Relaxed structures from a DFT study of a Ga vacancy near the interface of HfO2 on GaN(0001)

They can include metastable forms and reference structures, such as a clean host or a free molecule. Learned potentials proposed many of the starting structures, and made any amorphous part.

A periodic cell (Ga149H8Hf72N150O146, net moment 1 μB), relaxed in HSE06:
525
Lattice="11.037 11.47 0 -11.92 11.47 0 0.3635 -0.1144 23.3649" pbc="T T T"
N -2.533 2.595 0.084
N 2.568 3.975 0.112
N -6.584 6.38 0.12
N 4.893 6.383 0.12
N -1.227 7.871 0.097
N -10.485 10.25 0.122
N 0.995 10.252 0.12
N -5.198 11.89 0.088
N 6.279 11.889 0.092
N -2.97 14.068 0.09
N -6.14 14.842 0.085
N 5.339 14.839 0.086
N 2.129 15.443 0.117
N 1.396 18.493 0.142
N -1.669 19.341 0.103
N 0.568 1.58 0.186
N -0.504 4.721 0.157
N 1.84 7.026 0.153
N -4.48 8.633 0.21
N 7 8.633 0.212
N -7.311 9.342 0.22
N 4.167 9.343 0.222
N 0.129 13.058 0.197
N -0.942 16.191 0.16
N -3.471 5.634 0.271
N -2.149 10.924 0.333
N 9.329 10.921 0.338
N -3.909 17.104 0.276
N -8.256 12.445 0.356
N 3.226 12.447 0.369
Ga 4.374 4.565 0.711
Ga 0.554 8.429 0.698
Ga -2.661 9.075 0.718
Ga 3.933 16.034 0.718
Ga 0.115 19.896 0.704
Ga -3.103 20.544 0.728
Ga -0.749 2.904 0.811
Ga 1.26 5.258 0.794
Ga -1.647 6.108 0.819
Ga -5.639 10.075 0.844
Ga 5.842 10.075 0.844
Ga -8.682 10.591 0.764
Ga 2.798 10.595 0.762
Ga -3.435 12.312 0.792
Ga 8.043 12.31 0.791
Ga -1.186 14.378 0.825
Ga -4.373 15.255 0.781
Ga 7.107 15.254 0.779
Ga 0.822 16.729 0.799
Ga -2.085 17.577 0.83
Ga -4.848 6.857 0.945
Ga 3.561 7.607 0.891
Ga -6.53 13.092 0.869
Ga 4.95 13.091 0.876
Ga -9.677 13.668 0.887
Ga 1.804 13.669 0.901
Ga -5.287 18.328 0.943
Ga 3.115 19.074 0.888
Ga -11.815 11.379 0.991
Ga -0.337 11.385 0.988
N 4.445 4.567 2.712
N 0.51 8.39 2.711
N -2.6 9.133 2.722
N 4.001 16.04 2.72
N 0.069 19.858 2.71
N -3.041 20.6 2.731
N -0.804 2.994 2.785
N -3.905 3.811 2.756
N 1.355 5.311 2.764
N -1.707 6.098 2.775
N -4.816 6.852 2.849
N 3.578 7.616 2.824
N -5.654 9.972 2.799
N 5.828 9.972 2.799
N -8.75 10.663 2.759
N 2.729 10.667 2.756
N -3.453 12.229 2.758
N 8.025 12.227 2.758
N -6.544 13.006 2.803
N 4.936 13.006 2.809
N -9.654 13.719 2.825
N 1.826 13.724 2.837
N -1.244 14.469 2.795
N -4.346 15.281 2.757
N 0.914 16.784 2.764
N -2.145 17.568 2.785
N -5.254 18.322 2.848
N 3.134 19.086 2.817
N -0.378 11.413 2.886
N -0.818 22.88 2.889
Ga -2.579 2.53 3.408
Ga 2.7 4.048 3.387
Ga -0.404 4.793 3.394
Ga -3.462 5.583 3.427
Ga 4.892 6.323 3.415
Ga 1.794 7.099 3.378
Ga -1.263 7.889 3.369
Ga -4.35 8.662 3.408
Ga 7.128 8.66 3.414
Ga -7.423 9.413 3.4
Ga 4.058 9.422 3.392
Ga 0.982 10.142 3.414
Ga -2.171 10.908 3.412
Ga 9.307 10.907 3.413
Ga -5.21 11.739 3.427
Ga 6.269 11.739 3.43
Ga -8.312 12.442 3.404
Ga 3.166 12.447 3.409
Ga -3.019 14.002 3.411
Ga -6.124 14.799 3.392
Ga 5.353 14.802 3.393
Ga 2.253 15.527 3.402
Ga -0.836 16.268 3.411
Ga -3.901 17.053 3.43
Ga 4.444 17.8 3.425
Ga 1.353 18.57 3.397
Ga -1.697 19.361 3.384
Ga 0.539 21.604 3.423
Ga 0.503 1.743 3.46
Ga 0.061 13.215 3.464
N 2.711 4.053 5.348
N -1.271 7.875 5.341
N 0.496 1.757 5.403
N -0.398 4.811 5.361
N -3.469 5.587 5.381
N 4.911 6.338 5.362
N 1.81 7.104 5.37
N -4.349 8.642 5.367
N 7.123 8.64 5.375
N -7.434 9.398 5.359
N 4.043 9.407 5.351
N 0.956 10.158 5.37
N -2.153 10.918 5.37
N 9.32 10.919 5.369
N -5.218 11.704 5.371
N 6.257 11.702 5.375
N -8.319 12.452 5.357
N 3.158 12.453 5.363
N 0.054 13.225 5.405
N -3.023 13.991 5.377
N 8.455 13.991 5.374
N -6.118 14.774 5.351
N 5.36 14.774 5.35
N 2.261 15.53 5.364
N -0.832 16.283 5.376
N -3.912 17.057 5.384
N 4.465 17.818 5.372
N 1.368 18.576 5.362
N -1.709 19.35 5.356
N 0.509 21.622 5.379
Ga 3.583 7.623 5.939
Ga 2.276 2.26 5.979
Ga -0.824 3.036 6.029
Ga 4.473 4.563 5.99
Ga 1.373 5.316 5.951
Ga -1.703 6.099 6.007
Ga -4.805 6.865 6.002
Ga 6.673 6.861 6.01
Ga 0.489 8.378 5.965
Ga -2.591 9.143 6.019
Ga 8.886 9.143 6.023
Ga -5.674 9.915 5.995
Ga 5.803 9.915 6.003
Ga -8.759 10.666 5.991
Ga 2.72 10.67 5.997
Ga -0.385 11.431 5.997
Ga 11.091 11.429 5.993
Ga -3.458 12.201 6.013
Ga 8.018 12.201 6.012
Ga -6.549 12.975 5.968
Ga 4.928 12.977 5.97
Ga 1.832 13.735 5.982
Ga -1.263 14.508 6.031
Ga -4.348 15.268 5.997
Ga 7.129 15.268 5.992
Ga 4.03 16.037 5.989
Ga 0.932 16.797 6.006
Ga -2.143 17.57 6.009
Ga 3.136 19.092 5.994
Ga 0.049 19.845 6.015
N 2.279 2.25 7.927
N 4.485 4.559 7.94
N 1.316 5.088 7.891
N 3.802 7.685 7.874
N 0.302 8.543 7.894
N -5.684 9.907 7.944
N -8.769 10.664 7.939
N 11.087 11.445 7.947
N -6.539 12.957 7.909
N 4.936 12.959 7.912
N 1.833 13.737 7.928
N 7.135 15.26 7.945
N 4.041 16.036 7.932
N -0.818 3.038 8.005
N -1.715 6.096 7.978
N -4.812 6.869 7.963
N 6.668 6.862 7.976
N 8.881 9.148 7.981
N -2.599 9.152 7.98
N 5.796 9.91 7.957
N 2.711 10.675 7.952
N -0.39 11.458 7.953
N -3.456 12.187 7.966
N 8.019 12.186 7.966
N -1.256 14.516 8.004
N -4.341 15.261 7.95
N 0.933 16.798 7.974
N -2.15 17.567 7.973
N 3.13 19.089 7.956
N 0.037 19.846 7.973
Ga -8.299 12.448 8.536
Ga 3.173 12.476 8.544
Ga -6.113 14.729 8.544
Ga 5.356 14.739 8.534
Ga 2.28 15.517 8.546
Ga 0.526 1.739 8.592
Ga 2.762 4.005 8.586
Ga -3.498 5.585 8.582
Ga 4.918 6.309 8.644
Ga -4.371 8.656 8.63
Ga 7.117 8.654 8.64
Ga -7.442 9.399 8.59
Ga 4.038 9.447 8.641
Ga 0.949 10.221 8.606
Ga -2.13 10.925 8.643
Ga 9.347 10.92 8.638
Ga -5.232 11.678 8.582
Ga 6.245 11.686 8.59
Ga 0.085 13.228 8.597
Ga -3.03 13.968 8.582
Ga 8.437 13.964 8.583
Ga -0.83 16.314 8.639
Ga -3.917 17.055 8.587
Ga 4.454 17.819 8.592
Ga 1.371 18.586 8.605
Ga -1.731 19.346 8.643
Ga 0.492 21.644 8.561
Ga -0.436 4.838 8.681
Ga -1.336 7.857 8.686
N 2.753 4.023 10.506
N -3.513 5.578 10.527
N -7.456 9.406 10.543
N 0.924 10.185 10.522
N -5.225 11.664 10.526
N 6.245 11.658 10.533
N -8.28 12.461 10.457
N 3.19 12.468 10.466
N -3.032 13.948 10.549
N -6.121 14.72 10.47
N 5.363 14.715 10.458
N 2.315 15.502 10.482
N -3.954 17.051 10.534
N 0.485 21.658 10.495
N 0.557 1.75 10.56
N 4.844 6.349 10.592
N -1.317 7.874 10.619
N -4.378 8.67 10.579
N 7.1 8.666 10.589
N 4.005 9.396 10.58
N -2.106 10.93 10.605
N 9.368 10.927 10.6
N 0.117 13.231 10.566
N 8.437 13.94 10.55
N -0.823 16.323 10.647
N 4.429 17.818 10.556
N 1.35 18.582 10.586
N -1.741 19.343 10.6
N -0.394 4.834 10.66
Ga -4.379 15.245 11.049
Ga 2.363 2.24 11.13
Ga -0.818 3.004 11.07
Ga -4.822 6.887 11.14
Ga -8.78 10.702 11.081
Ga 2.692 10.713 11.112
Ga 1.92 13.734 11.131
Ga -1.252 14.495 11.074
Ga 7.096 15.245 11.052
Ga 4.078 15.993 11.12
Ga 1.02 16.746 11.136
Ga 0.018 19.91 11.12
Ga 4.51 4.516 11.166
Ga 1.45 5.242 11.209
Ga 6.652 6.885 11.153
N 1.714 7.086 11.233
Ga 0.428 8.451 11.198
Ga -3.484 12.136 11.164
Ga 7.989 12.128 11.169
Ga -6.53 12.949 11.164
Ga 4.944 12.953 11.165
Ga 3.117 19.118 11.19
Ga -1.791 6.108 11.305
Ga 3.52 7.644 11.266
Ga -2.624 9.159 11.344
Ga 8.869 9.15 11.337
Ga -5.718 9.933 11.262
Ga 5.762 9.928 11.287
Ga 11.129 11.438 11.255
Ga -0.35 11.451 11.271
Ga -2.227 17.585 11.297
O -0.876 2.784 12.918
H 8.854 9.242 12.891
H -2.663 9.257 12.897
O -8.97 10.985 12.866
O 2.5 11.038 12.886
O -1.32 14.274 12.924
O -4.396 15.136 12.911
O 7.071 15.147 12.917
O 4.362 15.705 12.944
O 1.616 16.745 12.946
O 2.096 5.123 13.034
O -5.081 6.898 12.979
O 6.429 6.875 12.991
O -6.551 12.719 12.963
O 4.921 12.744 12.964
O -9.409 13.771 13.012
O 2.056 13.873 13.019
O -7.1 15.691 12.98
O 0.181 20.088 12.991
O 0.328 0.079 13.12
O -2.26 6.233 13.064
O 0.537 8.72 13.078
O -5.838 9.914 13.119
O 5.687 9.931 13.144
O -0.112 11.587 13.131
O -3.612 12.084 13.083
O 7.874 12.089 13.087
O -2.654 17.706 13.072
O 2.948 19.33 13.073
O 3.463 7.937 13.177
Hf 1.575 7.055 13.739
Hf -3.098 13.935 13.902
Hf 8.38 13.949 13.899
Hf 1.094 18.519 13.895
Hf 0.713 1.936 13.98
Hf 0.261 13.415 13.993
Hf -5.023 5.109 14.087
Hf -5.45 16.553 14.092
Hf -6.341 8.041 14.182
Hf 5.198 8.031 14.228
Hf -8.014 12.285 14.158
Hf 3.477 12.305 14.182
Hf -10.26 10.2 14.335
Hf 2.911 15.825 14.34
Hf 3.396 4.375 14.419
Hf 1.235 10.194 14.363
O -0.027 6.008 14.636
O 4.744 6.045 14.644
Hf -4.607 11.091 14.609
Hf 6.893 11.102 14.621
O 4.272 17.506 14.617
O -0.477 17.461 14.694
O -2.499 4.116 15.037
Hf -2.026 6.212 14.994
O -4.674 9.02 14.984
O 6.863 9.033 14.998
O -2.971 15.579 15.045
Hf -2.485 17.671 15.01
O 1.506 3.39 15.225
O -8.409 10.462 15.18
O 3.098 10.486 15.194
O -10.069 12.257 15.151
O 1.45 12.314 15.17
O 1.045 14.905 15.202
O -1.013 1.861 15.366
O 2.413 5.967 15.384
O 1.46 8.289 15.438
O -1.468 13.329 15.369
O 1.981 17.395 15.428
O -6.352 11.843 15.547
O -4.189 13.178 15.492
O 7.309 13.192 15.496
O -7.933 13.966 15.471
O 3.542 14.021 15.453
O 1.003 19.76 15.477
O -4.034 6.312 15.559
O 5.143 11.876 15.553
O -4.483 17.764 15.561
O -0.151 10.197 15.809
O -5.923 15.558 15.774
O 5.595 15.574 15.776
O -0.602 21.633 15.801
O -2.948 10.747 15.871
O 8.561 10.772 15.883
O -7.193 8.387 16.109
O 4.32 8.409 16.132
O -1.787 7.963 16.216
O -2.221 19.423 16.226
Hf 0.711 4.985 16.275
Hf 0.261 16.433 16.337
Hf -3.644 8.873 16.66
Hf 7.875 8.912 16.683
Hf -1.217 11.665 16.686
Hf 10.305 11.679 16.676
Hf -5.913 13.691 16.69
Hf 5.589 13.709 16.698
O -1.484 5.287 16.83
Hf -2.084 3.167 16.886
Hf -7.292 10.394 16.863
Hf 4.211 10.412 16.867
Hf -2.55 14.63 16.895
O -1.945 16.746 16.851
Hf 2.978 7.159 16.965
Hf -9.385 13.714 17.046
Hf 2.089 13.688 17.036
Hf 2.547 18.603 17.009
Hf 0.013 8.6 17.138
O -5.25 10.16 17.157
O 6.251 10.184 17.159
Hf -0.437 20.069 17.171
O 2.48 4.381 17.294
O 4.67 5.897 17.317
O 4.219 17.342 17.317
Hf -4.785 5.472 17.407
O 1.993 15.824 17.365
Hf -5.236 16.949 17.412
O 0.733 6.607 17.483
O 0.395 12.708 17.547
O 0.289 18.081 17.512
O 0.859 1.239 17.56
O -0.081 3.664 17.617
O -4.384 14.932 17.561
O 7.118 14.931 17.567
O -0.552 15.115 17.64
O -8.367 11.999 17.721
O 3.107 12.001 17.721
O 2.064 8.914 17.847
O -4.562 7.507 17.895
O 6.955 7.517 17.89
O 1.63 20.377 17.864
O -2.119 12.935 18.038
O 9.383 12.941 18.029
O -7.494 14.305 18.114
O 3.992 14.305 18.101
O -0.849 10.209 18.182
O -1.278 21.685 18.191
O -5.794 12.395 18.347
O 5.675 12.4 18.351
O -3.275 9.577 18.673
O 8.212 9.603 18.689
Hf 3.83 4.76 18.784
Hf -1.073 5.632 18.835
O -3.046 5.81 18.799
Hf 3.398 16.206 18.796
O -3.508 17.259 18.834
O -7.059 9.863 18.863
O 4.426 9.868 18.863
Hf -1.543 17.088 18.865
O 3.056 6.733 19.055
O -1.014 7.652 19.12
O 2.631 18.191 19.077
O -1.509 19.118 19.126
Hf 0.053 2.294 19.19
Hf -5.092 10.568 19.172
Hf 6.388 10.582 19.182
Hf -0.39 13.744 19.199
O -6.053 16.326 19.241
O 5.44 16.322 19.241
O 2.113 2.829 19.315
O 1.692 14.216 19.336
O -1.401 3.743 19.639
Hf -7.556 12.621 19.61
Hf 3.904 12.627 19.616
Hf -3.561 7.589 19.709
Hf -8.62 8.928 19.724
Hf 2.858 8.922 19.702
O -1.845 15.197 19.664
Hf -3.988 19.069 19.712
Hf -1.822 10.479 19.948
Hf 9.661 10.5 19.957
O -0.053 0.581 20.3
O -0.505 12.035 20.303
O -5.036 8.914 20.436
O 6.451 8.919 20.435
O -9.129 10.698 20.395
O 2.337 10.699 20.367
O -3.547 11.642 20.435
O 7.931 11.659 20.442
O -6.185 11.541 20.744
O 5.288 11.546 20.748
O -6.353 13.981 20.696
O 5.117 13.985 20.695
O 1.34 5.155 20.809
O 0.918 16.588 20.781
O 0.909 19.364 20.847
O 3.899 4.721 20.945
O 1.367 7.915 20.863
O -2.431 8.739 20.988
O 3.469 16.18 20.951
O -2.872 20.23 21.004
O -1.422 5.91 21.066
O -7.476 7.927 21.135
O 4.014 7.93 21.12
Hf -5.754 15.884 21.142
Hf 5.719 15.887 21.148
O -1.848 17.377 21.079
O -4.585 6.463 21.178
O -5.022 17.937 21.18
O 0.196 2.862 21.291
Hf -0.628 7.831 21.286
O -0.322 9.871 21.255
O 2.52 12.947 21.33
O -8.972 12.97 21.293
O -0.241 14.317 21.302
O -3.98 14.894 21.286
O 7.497 14.897 21.279
Hf -1.08 19.312 21.301
O -0.755 21.352 21.252
Hf 2.141 3.367 21.415
Hf 2.646 6.456 21.442
Hf 1.703 14.811 21.431
Hf 2.196 17.911 21.429
Hf -4.808 12.817 21.502
Hf 6.662 12.825 21.51
Hf -10.475 11.428 21.618
Hf 1.005 11.411 21.611
Hf -1.481 3.943 21.667
Hf -1.915 15.403 21.687
Hf -5.694 8.023 22.062
Hf 5.79 8.024 22.057
H -3.214 5.756 22.647
H -1.677 10.81 22.69
H 9.801 10.802 22.695
H -7.937 12.435 22.704
H 3.535 12.442 22.718
H -3.648 17.225 22.651
